Zr3Ge2 (space group P4/mbm), (111) surface
functional: r2SCAN
E_surf: 1.9 J/m²

SrW2O6 (001) surface (space group C2/m)
functional: r2SCAN
E_surf: 0.9 J/m²

Sc2BiSe (space group P63/mmc), (20-21) surface
functional: r2SCAN
E_surf: 0.8 J/m²

CsCdIn3 (116) surface (space group I4mm)
functional: r2SCAN+rVV10
E_surf: 0.6 J/m²

W2NiB2 (010) surface (space group Immm), no spin
functional: r2SCAN
E_surf: 3.3 J/m²

Sr2Cu15Zn2 (space group R-3m), (10-11) surface
functional: r2SCAN
E_surf: 1.1 J/m²

AgPN2 (301) surface (space group I-42d)
functional: r2SCAN
remark: may be polar
E_surf: 1.7 J/m²

LuNi5 (10-10) surface (space group P6/mmm)
functional: r2SCAN
E_surf: 2.2 J/m²